First-principles data

Formula	Space group	Case	Functional	Remark	Result
SiH2Cl2 on the Sc/Si-terminated ScSi(010) surface (c < a < b setting)	-	-	optB88-vdW//rev-vdW-DF2	the same calculation in rev-vdW-DF2 missed its lab check; some starts fell apart, so it may be short-lived	adsorption energy (negative if bound) -2.46 eV; formation energy (against HCl(g), SiH4(g) and H2(g)) -4.11 eV
gas-phase reaction Si(CH3)3(OCH3) + SiH(NH2)3 → SiH(CH3)3 + Si(NH2)3(OCH3)	-	second reactant: a molecular model of a hydride on nitride; surface modeled: silicon nitride	transition-state theory with Eckart tunneling on PW6B95-D3(BJ)//ωB97X-D3(BJ)	not checked against measurements	log10 of the rate constant in cm³ molecule⁻¹ s⁻¹ (100 °C, high-pressure limit) -30.8; log10 of the rate constant in cm³ molecule⁻¹ s⁻¹ (200 °C, high-pressure limit) -27.7; log10 of the rate constant in cm³ molecule⁻¹ s⁻¹ (300 °C, high-pressure limit) -25.7; log10 of the rate constant in cm³ molecule⁻¹ s⁻¹ (400 °C, high-pressure limit) -24.3
N occupying the oxygen site in a-InGaZnO4 cooled from the melt at 3 K/ps	-	charge -1, as a nitride ion, with N bonded to Ga at 1.95 Å, Zn at 2.08 Å, In at 2.11 Å, In at 2.12 Å	DFT (r2SCAN)	a learned potential made the glass	highest harmonic wavenumber of the defect's atoms, with the host held 689 cm-1; Bader charge of that N -1.54 e
the gas-phase reaction Te(OEt)2 → Te(OH)(OEt) + C2H4	-	-	transition-state theory on ωB97M(2)//PBE0-D3(BJ)	not checked against measurements	log10 of the high-pressure rate constant in s⁻¹ (200 °C) -13.3; log10 of the high-pressure rate constant in s⁻¹ (300 °C) -8.4; log10 of the high-pressure rate constant in s⁻¹ (400 °C) -5.0
amorphous In-Ga-Zn oxide (In:Ga:Zn = 4:2:3)	-	O atom (bonded to 1 In, 1 Ga and 1 Zn; 2.84 Å from the defect) at interstitial H (charge -1; as H on metal; nearest metals Ga at 1.6 Å, Zn at 2.0 Å, In at 2.7 Å, Zn at 3.0 Å and Zn at 3.3 Å)	DFT (r2SCAN)	such values missed their lab check; a learned potential made the glass; usually not the lowest form at this charge	quadrupole coupling C_Q of ¹⁷O 6.49 MHz; field-gradient asymmetry η 0.30
amorphous GaZnO_x (Ga/Zn = 1/5)	-	O atom (bonded to 1 Ga and 2 Zn; 3.28 Å from the defect) at an O vacancy holding one H (charge -1; as H on metal; the missing O was bonded to 1 Ga and 3 Zn; nearest metals Zn at 1.4 Å, Zn at 1.9 Å, Zn at 2.0 Å, Ga at 2.3 Å and Zn at 3.3 Å)	DFT (r2SCAN)	not checked against measurements; a learned potential made the glass; it may ionize in a larger cell; metals trap two of the electrons, and in HSE06 such forms are almost never as stable as charge +1; without the cell's charged background, about 0.2 eV higher per unit of positive charge; with the core hole its sign may differ	initial-state O 1s binding-energy shift (relative to its element's mean in the defect-free film) -0.41 eV; initial-state O 1s binding-energy shift (relative to the same atom without the defect) 0.03 eV
HfRhGe	P-62m	r2SCAN structure	HSE06 + Boltzmann transport with a constant mean free path	not checked against measurements	transverse orbital magnetoresistance Δρ/ρ (averaged over three axes, with field times mean free path at 100 T nm) 1.5 %; transverse orbital magnetoresistance Δρ/ρ (averaged over three axes, with field times mean free path at 1000 T nm) 54 %; longitudinal orbital magnetoresistance Δρ/ρ (averaged over three axes, with field times mean free path at 100 T nm) 0.70 %; longitudinal orbital magnetoresistance Δρ/ρ (averaged over three axes, with field times mean free path at 1000 T nm) 18 %
InGaZnO4 (R3m) with Nb on 11.1% of the Ga sites (1.4×10²¹ cm⁻³)	-	crystal with Ga and Zn in separate layers, periodic array of neutral dopants, at the undoped r2SCAN lattice, site symmetry m, no spin-orbit coupling	DFT (r2SCAN)	not checked against measurements; another form is close in energy, and other methods may prefer it	mean energy of the lowest majority-spin Nb d level in the conduction band (above the valence band edge) 2.79 eV; bottom of the lowest majority-spin Nb d level in the conduction band (above the valence band edge) 2.73 eV; top of the lowest majority-spin Nb d level in the conduction band (above the valence band edge) 2.82 eV; filling of the lowest majority-spin Nb d level in the conduction band 100 %; share on Nb of the lowest majority-spin Nb d level in the conduction band 69 %
otherwise clean Ge (001)-2×1 surface with −1.5% in-plane lattice strain	-	reaction BH2* → BH* + H* (decomposition of an adsorbed fragment; the group's H moves to a surface Ge atom that is three or more bonds from its site, and its B atom bonds to a surface Ge atom that is two bonds from its site) at the two atoms of one dimer (Ge-BH2 and Ge-H), 2.48 nm² cell	r2SCAN+rVV10	not checked against measurements; a state with two lone dangling bonds may have a lower, spin-polarized form; the surface rearranged as it relaxed	reaction energy 0.46 eV
gas-phase reaction InI3 + H2S → InI2(SH) + HI	-	-	transition-state theory on CCSD(T)//PBE0-D3(BJ)	not checked against measurements; the saddle lies below the separated products; the barrier from the reactants' complex may be much higher	log10 of the rate per molecule in s⁻¹ under 100 Pa of the co-reactant (200 °C) -1.3; log10 of the rate per molecule in s⁻¹ under 100 Pa of the co-reactant (300 °C) -0.6; log10 of the rate per molecule in s⁻¹ under 100 Pa of the co-reactant (400 °C) -0.1
bare NiSi(010), in the setting Pnma, whose b is the shortest axis	-	Si atom (in FSi; bonded to F, and to Ni and 2 Si of the surface) of reacted SiF2 (split into FSi (on Ni and Si) and F (on Si)), coverage 0.89 per nm²	PBEsol ΔSCF on r2SCAN+rVV10 geometries	not checked against measurements; the thin slab distorts; the surface is metastable, as it has a lower form; other products may be lower	core-level Si 2p3/2 binding-energy shift (relative to Si bonded to 2 F in gaseous SiF2, after adding the adsorbate-free surface's work function) -5.36 eV
vitreous ZrO2	-	one He atom, at one cell's lowest site, centred 2.38 Å from the nearest atom of the undisturbed glass, closest contact He to O 2.45 Å, at rest	r2SCAN+rVV10	a learned potential made the glass	Bader charge of He -0.03 e; largest displacement of an atom of the glass 0.07 Å; strain energy of the glass 0.02 eV
two-atom system of uncharged Ca and Br in free space	-	lowest electronic state found, relative to the separate atoms	scalar-relativistic Hartree-Fock	not checked against measurements	interaction energy (1.2 Å apart) 63.12 eV; interaction energy (1.3 Å apart) 44.42 eV; interaction energy (1.4 Å apart) 31.62 eV; interaction energy (1.5 Å apart) 22.10 eV; interaction energy (1.6 Å apart) 14.89 eV; interaction energy (1.8 Å apart) 5.547 eV
dissociative attachment process e + CH2Cl2 → H⁻ + CHCl2 in the gas phase	-	-	CCSD(T)//ωB97X-D3(BJ)	not checked against measurements	thermochemical threshold energy at 0 K 3.35 eV
bare Mo(110)	-	reaction MoO2Cl2 → MoOCl2* + O* at a full inhibitor layer of methanethiol (bound by MeSH → CH3S* + ½ H2; 7.8 per nm²), less one molecule per cell,, 1.54 nm² cell	r2SCAN+rVV10	the inhibitors move aside, over an unknown barrier	Bader charge of the reacting O atom at the transition state -1.09 e
titanium-doped Hf0.5Zr0.5O2 in the polar Pca2_1 phase, Ti on 6.25% of cation sites	-	stress-free, one quasi-random Hf15Zr15Ti2O64 cell, single domain, axis 1 the long one and 3 along the polarization as counted from fluorite	hybrid DFT (HSE06)	not checked against measurements	piezoelectric constant e33 -1.71 C/m²; piezoelectric constant e31 -2.96 C/m²; piezoelectric constant e32 -2.03 C/m²; piezoelectric constant e15 -0.55 C/m²; piezoelectric constant e24 0.53 C/m²